First-principles data

1. B3 aluminum arsenide, point defect Ni$_{\mathrm{Al}}$, in its lowest form at each charge: hybrid DFT (HSE06) (remark: not checked against measurements) change in formation energy at a hydrostatic volume change of -1.5% (charge -1, Fermi level at the valence band top) -15 meV, change in formation energy at a hydrostatic volume change of +1.5% (charge -1, Fermi level at the valence band top) 11 meV, change in formation energy at -2% biaxial strain in the (001) plane in the most favourable orientation (charge -1, Fermi level at the valence band top) -123 meV, change in formation energy at +2% biaxial strain in the (001) plane in the most favourable orientation (charge -1, Fermi level at the valence band top) -150 meV, change in formation energy at -1% strain under uniaxial stress along [110] in the most favourable orientation (charge -1, Fermi level at the valence band top) -80 meV, change in formation energy at +1% strain under uniaxial stress along [110] in the most favourable orientation (charge -1, Fermi level at the valence band top) -54 meV
2. zircon-type hafnium silicate, B$_{\mathrm{Si}}$-Ti$_{\mathrm{Hf}}$ associate, in its lowest form at each charge: hybrid DFT (HSE06) (remark: the pair may not be bound; the supercell may bias an open shell's anisotropy; not checked against measurements) change in formation energy at a hydrostatic volume change of -1.5% (charge -2, Fermi level at the valence band top) -137 meV, change in formation energy at a hydrostatic volume change of +1.5% (charge -2, Fermi level at the valence band top) 112 meV, change in formation energy at -2% biaxial strain in the (001) plane (charge -2, Fermi level at the valence band top) -232 meV, change in formation energy at +2% biaxial strain in the (001) plane (charge -2, Fermi level at the valence band top) 44 meV, change in formation energy at -1% strain under uniaxial stress along [100] in the most favourable orientation (charge -2, Fermi level at the valence band top) -52 meV, change in formation energy at +1% strain under uniaxial stress along [100] in the most favourable orientation (charge -2, Fermi level at the valence band top) 16 meV
3. bcc niobium, point defect S$_{\mathrm{Nb}}$: DFT (PBEsol) (remark: this method makes the host too soft in shear; this method missed its lab check) change in formation energy at a hydrostatic volume change of -1.5% -73 meV, change in formation energy at a hydrostatic volume change of +1.5% 65 meV, change in formation energy at -2% biaxial strain in the (110) plane in the most favourable orientation -169 meV, change in formation energy at -1% strain under uniaxial stress along [100] in the most favourable orientation -27 meV
4. wurtzite gallium nitride, Cd$_{\mathrm{Ga}}$-Zn$_{\mathrm{Ga}}$ associate, in its lowest form at each charge: hybrid DFT (HSE06) (remark: not checked against measurements) change in formation energy at a hydrostatic volume change of -1.5% (charge -1, Fermi level at the valence band top) 194 meV, change in formation energy at a hydrostatic volume change of +1.5% (charge -1, Fermi level at the valence band top) -192 meV, change in formation energy at -2% biaxial strain in the (001) plane (charge -1, Fermi level at the valence band top) 230 meV, change in formation energy at +2% biaxial strain in the (001) plane (charge -1, Fermi level at the valence band top) -428 meV, change in formation energy at -1% strain under uniaxial stress along [100] in the most favourable orientation (charge -1, Fermi level at the valence band top) -39 meV, change in formation energy at +1% strain under uniaxial stress along [100] in the most favourable orientation (charge -1, Fermi level at the valence band top) -112 meV
5. monoclinic ZrO2 in P21/c, Si on Zr's site next to Ta on Zr's site, in its lowest form at each charge: hybrid DFT (HSE06) (remark: not checked against measurements) change in formation energy at a hydrostatic volume change of -1.5% (charge +1, Fermi level at the valence band top) -102 meV, change in formation energy at a hydrostatic volume change of +1.5% (charge +1, Fermi level at the valence band top) 86 meV, change in formation energy at -2% biaxial strain in the (001) plane (charge +1, Fermi level at the valence band top) -452 meV, change in formation energy at +2% biaxial strain in the (001) plane (charge +1, Fermi level at the valence band top) 167 meV, change in formation energy at -1% strain under uniaxial stress along [100] (charge +1, Fermi level at the valence band top) -27 meV, change in formation energy at +1% strain under uniaxial stress along [100] (charge +1, Fermi level at the valence band top) 21 meV
6. baddeleyite-type hafnia, Nb$_{\mathrm{Hf}}$-H$_{\mathrm{i}}$ associate, in its lowest form at each charge: hybrid DFT (HSE06) (remark: the supercell may bias an open shell's anisotropy; not checked against measurements) change in formation energy at a hydrostatic volume change of -1.5% (charge -1, Fermi level at the valence band top) 32 meV, change in formation energy at a hydrostatic volume change of +1.5% (charge -1, Fermi level at the valence band top) -8 meV, change in formation energy at -2% biaxial strain in the (001) plane (charge -1, Fermi level at the valence band top) 254 meV, change in formation energy at +2% biaxial strain in the (001) plane (charge -1, Fermi level at the valence band top) -197 meV, change in formation energy at -1% strain under uniaxial stress along [100] (charge -1, Fermi level at the valence band top) 60 meV, change in formation energy at +1% strain under uniaxial stress along [100] (charge -1, Fermi level at the valence band top) -62 meV
7. β-Ga2O3 in C2/m, Zr on Ga's site next to interstitial O, in its lowest form at each charge: hybrid DFT (HSE06) (remark: not checked against measurements) change in formation energy at a hydrostatic volume change of -1.5% (charge +1, Fermi level at the valence band top) 262 meV, change in formation energy at a hydrostatic volume change of +1.5% (charge +1, Fermi level at the valence band top) -253 meV, change in formation energy at -2% biaxial strain in the (001) plane (charge +1, Fermi level at the valence band top) 458 meV, change in formation energy at +2% biaxial strain in the (001) plane (charge +1, Fermi level at the valence band top) -322 meV, change in formation energy at -1% strain under uniaxial stress along [100] (charge +1, Fermi level at the valence band top) 28 meV, change in formation energy at +1% strain under uniaxial stress along [100] (charge +1, Fermi level at the valence band top) -23 meV
8. diamond-cubic germanium in Fd$\bar{3}$m, P$_{\mathrm{Ge}}$-v$_{\mathrm{Ge}}$ associate, in its lowest form at each charge: hybrid DFT (HSE06) change in formation energy at a hydrostatic volume change of -1.5% (charge -2, Fermi level at the valence band top) -154 meV, change in formation energy at a hydrostatic volume change of +1.5% (charge -2, Fermi level at the valence band top) 131 meV, change in formation energy at -2% biaxial strain in the (001) plane in the most favourable orientation (charge -2, Fermi level at the valence band top) -611 meV, change in formation energy at +2% biaxial strain in the (001) plane in the most favourable orientation (charge -2, Fermi level at the valence band top) -234 meV, change in formation energy at -1% strain under uniaxial stress along [110] in the most favourable orientation (charge -2, Fermi level at the valence band top) -290 meV, change in formation energy at +1% strain under uniaxial stress along [110] in the most favourable orientation (charge -2, Fermi level at the valence band top) -75 meV
9. A-lanthana, Si$_{\mathrm{La}}$-Sr$_{\mathrm{La}}$ associate, in its lowest form at each charge: hybrid DFT (HSE06) (remark: not checked against measurements) change in formation energy at a hydrostatic volume change of -1.5% (charge 0) -29 meV, change in formation energy at a hydrostatic volume change of +1.5% (charge 0) 4 meV, change in formation energy at -2% biaxial strain in the (001) plane (charge 0) -594 meV, change in formation energy at +2% biaxial strain in the (001) plane (charge 0) 325 meV, change in formation energy at -1% strain under uniaxial stress along [100] in the most favourable orientation (charge 0) -49 meV, change in formation energy at +1% strain under uniaxial stress along [100] in the most favourable orientation (charge 0) 24 meV
10. argutite (germania), Ga$_{\mathrm{Ge}}$-Ga$_{\mathrm{Ge}}$ associate, in its lowest form at each charge: hybrid DFT (HSE06) (remark: the supercell may bias an open shell's anisotropy; not checked against measurements) change in formation energy at a hydrostatic volume change of -1.5% (charge 0) 174 meV, change in formation energy at a hydrostatic volume change of +1.5% (charge 0) -171 meV, change in formation energy at -2% biaxial strain in the (001) plane (charge 0) 263 meV, change in formation energy at +2% biaxial strain in the (001) plane (charge 0) -219 meV, change in formation energy at -1% strain under uniaxial stress along [100] (charge 0) 31 meV, change in formation energy at +1% strain under uniaxial stress along [100] (charge 0) -35 meV
11. alpha-Al2O3 in R-3c, Y on Al's site next to a vacancy of Al, in its lowest form at each charge: hybrid DFT (HSE06) (remark: not checked against measurements) change in formation energy at a hydrostatic volume change of -1.5% (charge -3, Fermi level at the valence band top) 481 meV, change in formation energy at a hydrostatic volume change of +1.5% (charge -3, Fermi level at the valence band top) -490 meV, change in formation energy at -2% biaxial strain in the (001) plane (charge -3, Fermi level at the valence band top) 566 meV, change in formation energy at +2% biaxial strain in the (001) plane (charge -3, Fermi level at the valence band top) -1339 meV, change in formation energy at -1% strain under uniaxial stress along [100] in the most favourable orientation (charge -3, Fermi level at the valence band top) 39 meV, change in formation energy at +1% strain under uniaxial stress along [100] in the most favourable orientation (charge -3, Fermi level at the valence band top) -274 meV
12. wurtzite AlN in P63mc, Sc on Al's site next to a vacancy of N, in its lowest form at each charge: hybrid DFT (HSE06) (remark: not checked against measurements) change in formation energy at a hydrostatic volume change of -1.5% (charge +1, Fermi level at the valence band top) 86 meV, change in formation energy at a hydrostatic volume change of +1.5% (charge +1, Fermi level at the valence band top) -92 meV, change in formation energy at -2% biaxial strain in the (001) plane (charge +1, Fermi level at the valence band top) 83 meV, change in formation energy at +2% biaxial strain in the (001) plane (charge +1, Fermi level at the valence band top) -146 meV, change in formation energy at -1% strain under uniaxial stress along [100] in the most favourable orientation (charge +1, Fermi level at the valence band top) -10 meV, change in formation energy at +1% strain under uniaxial stress along [100] in the most favourable orientation (charge +1, Fermi level at the valence band top) -31 meV
13. diamond cubic Si in Fd-3m, Sb on Si's site next to Se on Si's site, in its lowest form at each charge: hybrid DFT (HSE06) change in formation energy at a hydrostatic volume change of -1.5% (charge 0) 132 meV, change in formation energy at a hydrostatic volume change of +1.5% (charge 0) -133 meV, change in formation energy at -2% biaxial strain in the (001) plane in the most favourable orientation (charge 0) 146 meV, change in formation energy at -1% strain under uniaxial stress along [110] in the most favourable orientation (charge 0) 13 meV, change in formation energy at +1% strain under uniaxial stress along [110] in the most favourable orientation (charge 0) -86 meV
14. bixbyite In2O3 in Ia-3, Zn on In's site next to interstitial H, in its lowest form at each charge: hybrid DFT (HSE06) (remark: the supercell may bias an open shell's anisotropy; not checked against measurements) change in formation energy at a hydrostatic volume change of -1.5% (charge +1, Fermi level at the valence band top) 7 meV, change in formation energy at a hydrostatic volume change of +1.5% (charge +1, Fermi level at the valence band top) -13 meV, change in formation energy at -2% biaxial strain in the (001) plane in the most favourable orientation (charge +1, Fermi level at the valence band top) -112 meV, change in formation energy at +2% biaxial strain in the (001) plane in the most favourable orientation (charge +1, Fermi level at the valence band top) -60 meV, change in formation energy at -1% strain under uniaxial stress along [110] in the most favourable orientation (charge +1, Fermi level at the valence band top) -31 meV, change in formation energy at +1% strain under uniaxial stress along [110] in the most favourable orientation (charge +1, Fermi level at the valence band top) -17 meV
15. 4H-silicon carbide, Be$_{\mathrm{Si}}$-O$_{\mathrm{C}}$ associate, in its lowest form at each charge: hybrid DFT (HSE06) (remark: not checked against measurements) change in formation energy at a hydrostatic volume change of -1.5% (charge 0) -62 meV, change in formation energy at a hydrostatic volume change of +1.5% (charge 0) 54 meV, change in formation energy at -2% biaxial strain in the (001) plane (charge 0) -122 meV, change in formation energy at +2% biaxial strain in the (001) plane (charge 0) 30 meV, change in formation energy at -1% strain under uniaxial stress along [100] in the most favourable orientation (charge 0) -65 meV, change in formation energy at +1% strain under uniaxial stress along [100] in the most favourable orientation (charge 0) -15 meV
16. cubic gallium arsenide, Ga$_{\mathrm{As}}$-v$_{\mathrm{As}}$ associate, in its lowest form at each charge: hybrid DFT (HSE06) change in formation energy at a hydrostatic volume change of -1.5% (charge -1, Fermi level at the valence band top) -38 meV, change in formation energy at a hydrostatic volume change of +1.5% (charge -1, Fermi level at the valence band top) 18 meV, change in formation energy at -2% biaxial strain in the (001) plane in the most favourable orientation (charge -1, Fermi level at the valence band top) -268 meV, change in formation energy at +2% biaxial strain in the (001) plane in the most favourable orientation (charge -1, Fermi level at the valence band top) -233 meV, change in formation energy at -1% strain under uniaxial stress along [110] in the most favourable orientation (charge -1, Fermi level at the valence band top) -153 meV, change in formation energy at +1% strain under uniaxial stress along [110] in the most favourable orientation (charge -1, Fermi level at the valence band top) -67 meV